Calculated properties

the gas-phase ion-pair formation e⁻ + GaMe2(SiH3) → GaMe2⁺ + SiH3⁻ + e⁻; CCSD(T)//ωB97X-D3(BJ) (remark: not checked against measurements); minimum energy thermochemically required for the reaction at 0 K: 7.56 eV
monoclinic Hf1 O4 Zr1 (Pc, monoclinic), N_i defect, polar orthorhombic phase, Hf and Zr in alternate (001) planes, charge +2, spin 1/2, about C1 symmetry, nucleus: O with 2 Hf at 2.14 to 2.30 Å, 2 Zr at 2.20 to 2.21 Å and 1 N at 2.36 Å, 2.36 Å from the atom with the most spin; HSE; ¹⁷O Fermi contact term: -13.6 MHz; ¹⁷O axial hyperfine parameter b with A∥ = a + 2b: -5.98 MHz; electric quadrupole interaction constant eQV_zz/h of O-17: -1.37 MHz; η_EFG: 0.80; integrated spin magnetization in the atom's Voronoi volume: 0.033 electrons; s-orbital spin population in the atom's PAW sphere: 0.002 electrons
beta-Si3N4 (P6_3/m, hexagonal), Zr_Si defect, neutral defects, 1 × 10²⁰ cm⁻³, directionally averaged; PBEsol (partly with r2SCAN force constants) + T-matrix and Boltzmann transport (remark: the same calculation in r2SCAN missed its lab check; may not be converged in the phonon mesh; this method makes the pure crystal's conductivity far too high); lattice thermal conductivity (LTC) at T = 200 K: 75.4 W/(m·K); lattice thermal conductivity (LTC) at T = 400 K: 47.1 W/(m·K); lattice thermal conductivity (LTC) at T = 600 K: 35.0 W/(m·K)
monoclinic Al7 N8 Sc1 (Cm, monoclinic), Ba_Sc defect, atomically ordered alloy; HSE (remark: a further charge may be stable; not checked against measurements); lowest thermodynamically stable charge state: -1 e
the gas-phase dissociative ionization e⁻ + CH2CN → CH2C + N⁺ + 2 e⁻, parent molecule: cyanomethyl radical; B2GP-PLYP-D3(BJ)//ωB97X-D3(BJ) (remark: not checked against measurements); minimum energy thermochemically required for the reaction at 0 K: 20.97 eV
OH on Se's site in free-standing monolayer 1T-PtSe2; HSE (remark: such values missed their lab check); donor level (+/0) above Ev: 0.91 eV; donor level (+/0) below Ec: 1.07 eV; (+1/0) transition level referenced to vacuum: -5.22 eV; acceptor level (0/−) above Ev: 1.60 eV; acceptor level (0/−) below Ec: 0.38 eV; (0/-1) transition level referenced to vacuum: -4.54 eV
rock-salt MgO, P_O defect, net spin moment: 1 μB for charge 0, 0 μB for charge -1; DD-r2SCAN; acceptor level (0/−) above Ev: 4.27 eV; acceptor level (0/−) below Ec: 4.35 eV
N on O's site in amorphous In-Ga-Zn oxide (In:Ga:Zn = 1:1:2), at an O site originally bonded to Zn at 1.98 Å, In at 2.11 Å, Zn at 2.13 Å, In at 2.21 Å; r²SCAN (remark: a learned potential made the glass; not checked against measurements, and a related check on crystals missed; one site in one model); reaction energy for filling the oxygen vacancy with ½N2 (charge state 0 → -1, Fermi level at the CBM, negative if favorable): 0.21 eV; reaction energy for filling the oxygen vacancy with ½N2 (charge state +2 → -1, Fermi level at the CBM, negative if favorable): -0.10 eV